Calculated properties

| formula | space group | method | conduction-band density-of-states effective mass [m_0] | effective density of states in the conduction band at 300 K [per cm³] | energy difference between the first and second conduction bands [eV] | hole effective mass m_h* [m_0] | density of states effective mass of holes [m_0] | N_v at 300 K [per cm³] |
|---|---|---|---|---|---|---|---|---|
| ordered Cs0.2Rb0.8I | R-3m | r²SCAN+rVV10 | 0.34 | 5e+18 | 0.33 | 3.3 | 4.5 | 2.4e+20 |